Simulation summary

Compound, Symmetry, Theory, Result
ilmenite-type MnNaCl3, -, r²SCAN+U shifted to the HSE06 gap, n⊥c (λ = 589 nm) 1.73; c-axis refractive index at 589 nm 1.72
Al12MnMg16, R3m, DFT-r2SCAN, V/N 19.5 Å³ per atom